DFT results

| Compound | Symmetry | Functional | Computed band gap [eV] |
|---|---|---|---|
| double perovskite Ba2InSbO6 | - | GW (G0W0 from r2SCAN) | 3.09 |
| Sc2TeS | P6_3/mmc | HSE06 hybrid DFT | 0.00 |
| MnNi2Pd | P4/mmm | r2SCAN meta-GGA | 0.00 |
| K4Ge9O20 | I4_1/a | HSE06 hybrid DFT | 5.17 |